Computed values

r²SCAN gives SrZr2N2S2 in Immm a ρ of 4.48 g/cc and an E_coh of 6.13 eV/atom.
r2SCAN+U gives NiSiO4 in Cmcm a ρ of 4.25 g/cc, a formation energy ΔE_cp relative to the most competing phases of 333 meV atom⁻¹ and an electronic density of states at the Fermi level N(E_F) of 0.32 per eV per atom.
r2SCAN+U gives Sr3MnO5 in I4/mmm a ρ of 4.25 g/cc and a formation energy ΔE_cp relative to the most competing phases of 226 meV atom⁻¹.
r²SCAN gives In2NbO5 in P1 a ρ of 6.08 g/cc, a formation energy ΔE_cp relative to the most competing phases of 50 meV atom⁻¹ and an E_coh of 5.40 eV/atom.
r2SCAN+U gives SrCoO2F in Pna21 a ρ of 5.35 g/cc and a formation energy ΔE_cp relative to the most competing phases of 118 meV atom⁻¹.
r2SCAN+rVV10 predicts that Hf3MoAs6 in P4/nmm has a ρ of 9.87 g/cc, a formation energy ΔE_cp relative to the most competing phases of 129 meV atom⁻¹, an E_coh of 5.14 eV/atom and an electronic density of states at the Fermi level N(E_F) of 0.44 per eV per atom.
r2SCAN+rVV10 predicts that BiIn3Te6 in P-1 has a ρ of 6.05 g/cc, a formation energy ΔE_cp relative to the most competing phases of 13 meV atom⁻¹ and an E_coh of 2.92 eV/atom.
r²SCAN predicts that Mg2AsBr in I-42d has a ρ of 2.97 g/cc, a formation energy ΔE_cp relative to the most competing phases of 171 meV atom⁻¹ and an E_coh of 2.87 eV/atom.
r2SCAN+rVV10 predicts that Sc3BSe6 in P-1 has a ρ of 4.52 g/cc, a formation energy ΔE_cp relative to the most competing phases of 78 meV atom⁻¹ and an E_coh of 4.97 eV/atom.
r²SCAN predicts that Sc6CdGaC2 in Fm-3m has a ρ of 4.31 g/cc, a formation energy ΔE_cp relative to the most competing phases of 12 meV atom⁻¹, an E_coh of 4.99 eV/atom and an electronic density of states at the Fermi level N(E_F) of 0.79 per eV per atom.
r²SCAN gives Ti2Ru2Si in P-3m1 a ρ of 7.78 g/cc, a formation energy ΔE_cp relative to the most competing phases of 52 meV atom⁻¹, an E_coh of 6.17 eV/atom and an electronic density of states at the Fermi level N(E_F) of 0.13 per eV per atom.
r2SCAN+U+rVV10 gives Mn2SnSiO6 in P-1 a ρ of 4.93 g/cc and a formation energy ΔE_cp relative to the most competing phases of 47 meV atom⁻¹.
r²SCAN predicts that ReFe16Al34 in I4/m has a ρ of 5.09 g/cc, a formation energy ΔE_cp relative to the most competing phases of 13 meV atom⁻¹, an E_coh of 4.26 eV/atom and an electronic density of states at the Fermi level N(E_F) of 0.19 per eV per atom.
r²SCAN gives RuN2 in Pnnm a ρ of 7.93 g/cc, a formation energy ΔE_cp relative to the most competing phases of 285 meV atom⁻¹ and an electronic density of states at the Fermi level N(E_F) of 0.34 per eV per atom.
r²SCAN predicts that Co3Pt2O7 in P-3c1 has a ρ of 9.59 g/cc, a formation energy ΔE_cp relative to the most competing phases of 139 meV atom⁻¹, an E_coh of 4.71 eV/atom and an electronic density of states at the Fermi level N(E_F) of 0.56 per eV per atom.
r²SCAN gives YGe3N5 in P21 a ρ of 5.51 g/cc, a formation energy ΔE_cp relative to the most competing phases of 52 meV atom⁻¹ and an E_coh of 4.92 eV/atom.